Calculated properties

crystal; case; method; remark; result
amorphous-phase In2O3; "O atom (neighbours In at 2.07 Å (which has 4 O), In at 2.13 Å (5 O), In at 2.16 Å (5 O); 2.73 Å from the defect) at an O vacancy holding two H (charge 0; as two H on metals; the missing O was bonded to 4 In; nearest metals In at 2.0 Å, In at 2.1 Å, In at 2.9 Å, In at 3.2 Å and In at 3.6 Å)"; r2SCAN ΔSCF; "not checked against measurements; a learned potential made the glass; the structure isn't a minimum in HSE06"; O 1s core-level binding energy shift relative to the O average in the defect-free film -0.33 eV
amorphous mixed oxide of indium, gallium and zinc in the atomic proportions 10:1:1; O atom (neighbours In at 2.05 Å (which has 4 O), In at 2.05 Å (5 O), In at 2.07 Å (5 O)), defect-free, quenched sample 3; HSE06 ΔSCF on r2SCAN geometries; "not checked against measurements; a learned potential made the glass"; O 1s core-level binding energy shift relative to the O average in the defect-free film 0.08 eV
amorphous mixed oxide of indium, gallium and zinc in the atomic proportions 5:1:3; "O atom (neighbours Ga at 1.85 Å (which has 4 O), In at 2.06 Å (4 O), In at 2.14 Å (5 O); 2.52 Å from the defect) at an O vacancy (charge 0; the missing O was bonded to 4 In; nearest metals In at 1.8 Å, In at 2.2 Å, In at 2.3 Å, In at 2.5 Å and In at 3.7 Å)"; HSE06 ΔSCF on r2SCAN geometries; "not checked against measurements; a learned potential made the glass"; O 1s core-level binding energy shift relative to the O average in the defect-free film 0.18 eV
amorphous HfO2 on an amorphous InGaZn4O7 substrate; "O atom (bonded to 1 H at 0.97 Å, 1 Zn at 1.98 Å and 1 Hf at 2.24 Å; bonded to the added H; 1.2 Å into the amorphous InGaZn4O7 from the interface) at an O vacancy with added NH (charge +4; 0.4 Å into the amorphous InGaZn4O7 from the interface) in a stack"; r2SCAN ΔSCF on HSE06 geometries; "atoms' shifts narrowly missed their lab check; one small model of the interface; includes a wider rearrangement of the stack; atoms move off their sites; the passivant doesn't stay bonded at the defect"; O 1s chemical shift relative to the same atom in the absence of the defect 2.29 eV
amorphous HfO2 on an amorphous Al2O3 substrate; "O atom (bonded to 1 Al at 1.81 Å and 4 Hf at 2.06 to 2.71 Å; 2.3 Å from the defect's centre; 0.5 Å into the amorphous HfO2 from the interface) at an O vacancy (charge -1; spin moment 1 μB; 1.7 Å into the amorphous HfO2 from the interface) in a stack"; PBEsol ΔSCF on HSE06 geometries; "atoms' shifts narrowly missed their lab check; one small model of the interface; the mean of any spin-split line; includes a wider rearrangement of the stack"; O 1s chemical shift relative to the same atom in the absence of the defect -0.20 eV
non-crystalline In-Ga oxide of metal composition In:Ga = 1:1; "O atom (neighbours Ga at 1.81 Å (which has 5 O), In at 2.06 Å (5 O), In at 2.10 Å (5 O); 2.47 Å from the defect) at interstitial H (charge -1; as H on metal; nearest metals Ga at 1.7 Å, In at 2.0 Å, Ga at 3.3 Å, In at 3.3 Å and In at 3.4 Å)"; LAK ΔSCF on r2SCAN geometries; "not checked against measurements; a learned potential made the glass; usually not the lowest form at this charge; without the cell's charged background, about 0.2 eV higher per unit of positive charge"; O 1s core-level binding energy shift relative to the O average in the defect-free film -0.70 eV
HfO2/SiO2 (both amorphous) between (001)-oriented TiN electrodes with O added at an areal density of 1.7 nm⁻²; "O atom (bonded to 3 Hf at 2.05 to 2.25 Å; 2.9 Å from the defect's centre; 4.3 Å into the amorphous HfO2 from the electrode's outer plane) at interstitial O (2.0 Å into the amorphous HfO2 from the electrode's outer plane) in a stack"; r2SCAN ΔSCF; "atoms' shifts narrowly missed their lab check; one small model of the interface; includes a wider rearrangement of the stack; atoms move off their sites"; O 1s chemical shift relative to the same atom in the absence of the defect -0.22 eV
amorphous Al2O3 on bixbyite In2O3(001); "O atom (bonded to 4 In at 2.12 to 2.22 Å; 7.4 Å into the bixbyite In2O3 from the interface) in a stack"; PBEsol ΔSCF on HSE06 geometries; "atoms' shifts narrowly missed their lab check; one small model of the interface"; "core-level O 1s binding-energy shift (relative to the mean line inside the bixbyite In2O3) 0.04 eV; initial-state part of the O 1s shift (relative to the mean line inside the bixbyite In2O3) 0.04 eV; final-state (screening) part of the O 1s shift (relative to the mean line inside the bixbyite In2O3) 0.00 eV"
wurtzite ZnO; complex of the H interstitial and the H interstitial (H(i)–H(i)), charge 0, atom: O with 4 Zn at 1.96 to 2.01 Å, 2.2 Å from the defect; r2SCAN ΔSCF; such values missed their lab check; "ΔBE(O 1s) vs. defect-free bulk -0.15 eV; initial-state contribution to the O 1s core-level shift relative to the perfect crystal -0.13 eV; screening contribution to the O 1s binding-energy shift with respect to the pristine crystal -0.02 eV"
amorphous In-Zn oxide (In:Zn = 1:2); hydroxyl's O at interstitial H (charge +1); r2SCAN ΔSCF; "a learned potential made the glass; without the cell's charged background, about 0.2 eV higher per unit of positive charge; some sites aren't minima in HSE06; some sites include a lasting rearrangement of the glass"; "O 1s BE shift vs. the defect-free film's O mean (average of 8 sites) 1.70 eV; minimum ΔE_B(O 1s) over 8 sites, referenced to the mean for O in the defect-free film 1.23 eV; shift in O 1s core-electron binding energy (ΔCEBE) from the O average of the film without defects, maximum of 8 sites 2.34 eV"
amorphous-phase InGaZnO4; "O atom (neighbours Zn at 1.87 Å (which has 4 O), Zn at 1.92 Å (4 O), Zn at 1.94 Å (4 O), Zn at 2.14 Å (5 O); 2.47 Å from the defect) at interstitial H (charge -1; as H on metal; nearest metals Zn at 1.7 Å, Zn at 1.7 Å, Zn at 2.6 Å, Zn at 2.8 Å and Zn at 3.3 Å)"; LAK ΔSCF on r2SCAN geometries; "not checked against measurements; a learned potential made the glass; usually not the lowest form at this charge; includes a lasting rearrangement of the glass; without the cell's charged background, about 0.2 eV higher per unit of positive charge"; O 1s core-level binding energy shift relative to the O average in the defect-free film -0.71 eV
SiO2 on a 4H-SiC(1-100) substrate; "O atom (bonded to 1 H at 0.98 Å and 1 Si at 1.61 Å with an angle of 109°; bonded to the added H; 1.3 Å into the amorphous SiO2 from the interface) at interstitial H (charge -1; 0.6 Å into the amorphous SiO2 from the interface) in a stack"; PBEsol ΔSCF on HSE06 geometries; "atoms' shifts narrowly missed their lab check; one small model of the interface; the H stays a proton, with its electrons on the stack's own atoms"; "O 1s binding energy shift relative to the average inside the defect-free amorphous SiO2 -1.78 eV; O 1s initial-state shift with respect to the average binding energy in the interior of the amorphous SiO2 without the defect -1.30 eV; screening contribution to the O 1s binding-energy shift with respect to the average inside the a-SiO2 without the defect -0.48 eV"
amorphous InGaZnO4 capped with amorphous SiO2 (model no. 2); "O atom (bonded to 2 Si at 1.54 to 1.66 Å with an angle of 160°; 2.4 Å from the defect's centre; 2.8 Å into the amorphous SiO2 from the interface) at an O vacancy (charge +2; 0.4 Å into the amorphous SiO2 from the interface) in a stack"; r2SCAN ΔSCF on HSE06 geometries; "atoms' shifts narrowly missed their lab check; one small model of the interface; includes a wider rearrangement of the stack; a final state kept from drawing electrons into an empty level; includes this model's interface dipole"; O 1s binding energy shift relative to the average inside the defect-free amorphous InGaZnO4 4.28 eV
non-crystalline Ga-Zn oxide of metal composition Ga:Zn = 1:2; "O atom (neighbours Zn at 1.87 Å (which has 4 O), Zn at 1.88 Å (4 O), Zn at 1.93 Å (4 O); 2.84 Å from the defect) at an O vacancy holding one H (charge -1; as H on metal; the missing O was bonded to 4 Zn; nearest metals Zn at 1.6 Å, Zn at 1.8 Å, Zn at 1.9 Å, Zn at 2.1 Å and Zn at 2.9 Å)"; r2SCAN ΔSCF; "not checked against measurements; a learned potential made the glass; it may ionize in a larger cell; metals trap two of the electrons, and in HSE06 such forms are almost never as stable as charge +1; without the cell's charged background, about 0.2 eV higher per unit of positive charge"; O 1s core-level binding energy shift relative to the O average in the defect-free film -0.80 eV
amorphous SiO2 capped with amorphous HfO2 (model no. 2); "O atom (bonded to 1 Si at 1.65 Å and 2 Hf at 2.01 to 2.28 Å; 0.5 Å into the amorphous HfO2 from the interface) in a stack"; PBEsol ΔSCF on HSE06 geometries; "atoms' shifts narrowly missed their lab check; one small model of the interface"; "ΔBE(O 1s) vs. the amorphous HfO2 interior mean 1.22 eV; O 1s XPS shift (initial-state part, referenced to the average peak position inside the amorphous HfO2 film) 0.50 eV; final-state screening component of the O 1s XPS shift from the mean line in the bulk-like region of the amorphous HfO2 0.72 eV"
amorphous In-Ga-Zn oxide (In:Ga:Zn = 1:3:2); "O atom (neighbours Ga at 1.86 Å (which has 4 O), Zn at 1.97 Å (4 O), In at 2.14 Å (5 O); 2.59 Å from the defect) at an O vacancy holding two H (charge 0; as two H on metals; the missing O was bonded to 1 In, 1 Ga and 2 Zn; nearest metals Zn at 1.7 Å, Ga at 1.9 Å, Zn at 2.3 Å, In at 2.4 Å and Zn at 3.5 Å)"; HSE06 ΔSCF on r2SCAN geometries; "not checked against measurements; a learned potential made the glass"; O 1s core-level binding energy shift relative to the O average in the defect-free film -0.09 eV